hexagonal WSi₂, P_Si defect, under the most favorable growth conditions for the defect by r2SCAN with HSE06 band edges → defect formation energy at the valence band maximum (q = +1) 1.25 eV, defect formation energy at the valence band maximum (q = 0) 1.68 eV